CoCO3F (P2/m) / r2SCAN+U+rVV10 (remark: the magnetic order is undecided) / net magnetization 0.50 Bohr magnetons per atom
hafnium iron phosphide HfFeP (Pnma) / PBEsol / net magnetization 0.00 Bohr magnetons per atom
titanium manganese carbide Ti15MnC8 (R3m) / PBEsol (remark: the magnetic order is undecided) / net magnetization 0.08 Bohr magnetons per atom
YMnO2(BO3) (P2_12_12_1) / r2SCAN+U / net magnetization 0.00 Bohr magnetons per atom
HfTa2W4 (P1) / r²SCAN / net magnetization 0.00 Bohr magnetons per atom
Ga5RuO4 (C2/m) / r²SCAN / net magnetization 0.00 Bohr magnetons per atom
Ge2Sb2Te2Se3 (C2/m) / vdW-DF3-opt2 / net magnetization 0.00 Bohr magnetons per atom
copper scandium oxide CuScO (P4/nmm) / r²SCAN / net magnetization 0.00 Bohr magnetons per atom
intermetallic SrW3 (Pm-3n) / r²SCAN / net magnetization 0.00 Bohr magnetons per atom
calcium gallium antimonide CaGaSb2 (Pmc2_1) / r²SCAN / net magnetization 0.00 Bohr magnetons per atom
scandium gallium oxide Sc3GaO4 (P2_1/m) / r²SCAN / net magnetization 0.00 Bohr magnetons per atom
cobalt zirconium tantalum nitride Co2Zr2TaN5 (Pc) / r²SCAN / net magnetization 0.00 Bohr magnetons per atom